delta-NiIn in Pm-3m by DFT-r2SCAN => mean density of states in a window of roughly ±0.2 eV centred on EF 0.430 states/eV per atom, Fermi-surface average of vF 7.623 10⁵ m/s
Be2TaVGa2 in P-6m2 by DFT-PBE => mean density of states in a window of roughly ±0.2 eV centred on EF 0.606 states/eV per atom
Ir4Ga3Si in Im-3m by DFT-PBE => mean density of states in a window of roughly ±0.2 eV centred on EF 0.715 states/eV per atom
Zr2CoAg in Amm2, -0.5% biaxial strain in the (010) plane by DFT (LDA) => mean density of states in a window of roughly ±0.2 eV centred on EF 0.876 states/eV per atom, Fermi-surface average of vF 2.181 10⁵ m/s
ZrReS2Te2 in P-6m2, at 1 GPa by r²SCAN+rVV10 => mean density of states in a window of roughly ±0.2 eV centred on EF 0.893 states/eV per atom
InAlNSb in P3m1, -1% uniaxial strain along [0001] by DFT-PBE => mean density of states in a window of roughly ±0.2 eV centred on EF 0.210 states/eV per atom, strain-induced change in total energy 0.696 meV per atom, uniaxial normal stress (compression negative) -1.102 GPa
TiSi in Cmmm, +1% uniaxial strain along [001] by DFT-PBEsol => mean density of states in a window of roughly ±0.2 eV centred on EF 0.565 states/eV per atom, Fermi-surface average of vF 4.664 10⁵ m/s, strain-induced change in total energy 0.668 meV per atom, uniaxial normal stress (compression negative) 1.687 GPa
TiW3C2N2 in P3m1 by DFT-PBE => mean density of states in a window of roughly ±0.2 eV centred on EF 0.369 states/eV per atom
CrMnSb2 in P-3m1 by AM05 => mean density of states in a window of roughly ±0.2 eV centred on EF 0.618 states/eV per atom, Fermi-surface average of vF 4.191 10⁵ m/s, spin polarization P close to the Fermi level 6.79 %, maximum local spin moment 3.028 μB
Ag2Cd in I4/mmm by DFT-PBEsol => mean density of states in a window of roughly ±0.2 eV centred on EF 0.269 states/eV per atom
TaNb2P3 in Cm by DFT-PBEsol => mean density of states in a window of roughly ±0.2 eV centred on EF 0.193 states/eV per atom
SrPtZnGa in R3m by DFT-r2SCAN => mean density of states in a window of roughly ±0.2 eV centred on EF 0.412 states/eV per atom, Fermi-surface average of vF 6.532 10⁵ m/s